DFT results

## In$_2$AlP$_3$ in No. 36
GGA-PBEsol results
lowest optical-branch frequency at the BZ center (negative for an imaginary mode): 57.38 1/cm
orientation-averaged phonon thermal conductivity at 300 K: 25.98 W/m-K
average κ$_L$ at 300 K (isotopically pure): 26.05 W/m-K

## NiAs-type IrSn, pressure: 1.5 GPa
r²SCAN results
cell length a: 3.978 Å
length of lattice vector c: 5.619 Å
ρ: 13.41 g/cm^3
mean nearest-neighbour (NN) spacing: 2.692 Å
shortest Sn–neighbor distance in the first coordination shell: 2.692 Å
longest Sn bond length in the first coordination shell: 2.692 Å
measured: IrSn (NiAs type, P63/mmc) at ambient pressure: a = 3.988, c = 5.567 Å (298 K)

## V$_2$Cr$_3$ in No. 139
HSE06 results
remark: without LO-TO splitting
highest optical phonon frequency at Γ: 373 1/cm

## K$_2$TiCl$_2$I$_4$ in No. 12, in the K$_2$HfCl$_2$I$_4$ lattice
GW (G0W0@PBEsol) results
calculated VBM–CBM gap: 2.7 eV

## Zn$_2$GeSiN$_4$ in No. 82
LDA results
m$_e$*: 0.29 m_0

## CdZn$_2$S$_3$ in No. 119, +1.5% isotropic strain within the (001) plane
LDA results
harmonic average of the effective mass of holes over crystal directions: 0.325 m_0
E(ε) − E(0): 2.240 meV per atom
mean in-plane normal stress in the tension-positive convention: 1.155 GPa

## WSiO$_4$ in No. 109, in the RuWO$_4$ lattice
vdW-DF-C09 results
calculated VBM–CBM gap: 0.0 eV

## NaAg3HfS4 in P-43m
HSE06 results
calculated VBM–CBM gap: 2.4 eV